Calculated properties

PBEsol on HSE06 geometries run on ferroelectric orthorhombic HfO2, Zr-on-Hf substitution, charge -1, spin 1/2, about C1 symmetry, nucleus: Hf with 7 O at 2.07 to 2.34 Å, 3.27 Å from the atom with the most spin (remark: hardly checked against measurements for such a metal; the electron may be partly the host's own; the isotropic part lacks core polarization) finished: ¹⁷⁷Hf isotropic hyperfine parameter a_iso = -8.59 MHz, ¹⁷⁷Hf anisotropic hyperfine parameter b (A∥ = a + 2b) = 3.16 MHz
harmonic transition-state theory on rev-vdW-DF2 run on the reaction Ni(CO)4* → Ni(CO)3* + CO* on Si-terminated NiSi2(111) precovered with 15.6 Ni per nm², 1.15 nm² cell (remark: this method missed its lab check on clean surfaces' barriers; an adsorbed state may be short-lived; it may split as it lands; the saddle is mainly another motion than the bond's breaking) finished: log10(kf/s⁻¹) at 200 °C = 11.4, log10(kf/s⁻¹) at 300 °C = 11.6, log10(kf/s⁻¹) at 400 °C = 11.7
CCSD(T)//ωB97X-D3(BJ) run on gas-phase dissociative electron attachment e⁻ + BMe2(CH2Ph) → BMe(CH2Ph)⁻ + CH3 (remark: not checked against measurements) finished: minimum energy thermochemically required for the reaction at 0 K = 4.03 eV
r2SCAN run on amorphous In-Ga-Zn oxide (In:Ga:Zn = 5:1:3), O atom (bonded to 2 In and 1 Zn; 2.90 Å from the defect) at an O vacancy holding one H (charge -1; as H on metal; the missing O was bonded to 4 In; nearest metals In at 1.7 Å, In at 1.8 Å, In at 2.2 Å, In at 2.4 Å and Zn at 3.2 Å) (remark: not checked against measurements; a learned potential made the glass; it may ionize in a larger cell; metals trap two of the electrons, and in HSE06 such forms are almost never as stable as charge +1; without the cell's charged background, about 0.2 eV higher per unit of positive charge; with the core hole its sign may differ) finished: ΔEB(O 1s, initial state) with respect to the pristine-film O average = -0.14 eV, ΔEB(O 1s, initial state) with respect to the same site in the defect-free cell = -0.06 eV
HSE06 on r2SCAN+rVV10 geometries run on Al0.75Sc0.25N:Mg,Hf (2.08 and 2.08 cat%, respectively), layered hexagonal structure with the layers fixed flat, fully relaxed, single Al34Sc12HfMgN48 SQS (remark: not checked against measurements) finished: valence band top measured from that of the wurtzite phase, using anion alignment = 1.22 eV, ΔCBM vs. wurtzite, anion alignment = -0.45 eV
PBEsol on rescaled r2SCAN geometries run on Cu in Fm-3m, cubic, (100) cleavage with Y replacing Cu atoms at the fracture plane, 3.92 Y atoms/nm² (1 per 4 primitive surface cells), charge-neutral supercell, cleaved between atomic layers 1.79 Å apart (remark: the same calculation in r2SCAN missed its lab check) finished: change in relaxed work of separation per Y atom (bulk-to-surface segregation energy, negative if embrittling) = -1.89 eV, relative change in relaxed work of separation with respect to the pure crystal = -32.7 %
PBEsol ΔSCF on r2SCAN+rVV10 geometries run on bare NiSi(010), in the setting Pnma, whose b is the shortest axis, C atom (bonded to 2 H, C and Zn) of intact adsorbed ZnEt2, coverage 0.44 per nm² (remark: not checked against measurements; the thin slab distorts; the surface is metastable, as it has a lower form; at best metastable, as a reacted form is lower) finished: core-level C 1s binding-energy shift (relative to C bonded to 2 H, C and Zn in gaseous ZnEt2, after adding the adsorbate-free surface's work function) = -1.56 eV
r2SCAN run on Zn2SnO4 in P4122, Pd on Sn's site (remark: the spin is unsure) finished: no. of unpaired electrons for defect charge +1 = 1, no. of unpaired electrons for defect charge 0 = 0.0, no. of unpaired electrons for defect charge -1 = 1, Pd site-projected magnetic moment inside the PAW augmentation sphere, defect charge +1 = 0.09 μ_B, Pd site-projected magnetic moment inside the PAW augmentation sphere, defect charge -1 = 0.61 μ_B
r2SCAN run on amorphous oxide with a metal composition of In:Ga:Zn = 3:2:1, O atom (bonded to 2 In and 1 Ga; 2.89 Å from the defect) at an O vacancy holding one H (charge -1; as H on metal; the missing O was bonded to 2 In and 2 Ga; nearest metals Ga at 1.6 Å, In at 2.1 Å, Ga at 2.2 Å, In at 2.8 Å and Zn at 3.4 Å) (remark: such values missed their lab check; a learned potential made the glass; it may ionize in a larger cell; metals trap two of the electrons, and in HSE06 such forms are almost never as stable as charge +1) finished: electric quadrupole coupling constant C_Q of the O-17 nucleus = 4.51 MHz, asymmetry parameter of the nuclear quadrupole interaction = 0.33
PBEsol ΔSCF on r2SCAN+rVV10 geometries run on unfunctionalized (0001) face of hexagonal La2O3, surface O atom (bonded to O and 4 La; 2.3 Å below the adsorbate-free surface's top heavy atom) beside reacted XeF2 (split into Xe (on La) and 2 × F (on La)), adsorbed at a surface density of 0.83 × 10¹⁴ per cm² (remark: its lab check passed, but had no case like this; other products may be lower; a little less sure, as it converged slowly) finished: BE(O 1s) relative to E_vac of the surface prior to adsorption (single-line experimental calibration) = 536.30 eV
PBEsol run on Zr at the Mo(110)/TaN(0001) coincidence interface with Ta-terminated WC-type TaN, 1.05 nm² of interface per solute atom, surface cell ratio 15:14, relative rotation 0.4°, residual TaN strain 1.4% / -0.7% (remark: not checked against measurements; an idealized interface, with no sites tried inside the TaN) finished: segregation energy at the most stable site, relative to a substitutional site in bulk Mo (negative = favorable segregation) = 0.08 eV
r2SCAN on r2SCAN+rVV10 geometries run on clean (110) surface of tungsten, N atom (bonded to 3 C, and to W of the surface) of intact adsorbed NEt3, adsorbed at a surface density of 0.88 × 10¹⁴ per cm² finished: ground-state q_Bader(N) = -1.07 e, N Bader charge (core-hole state, incl. hole charge) = -1.11 e, adsorbate Bader electron gain in the core-hole state (overstates charge transfer) = 0.40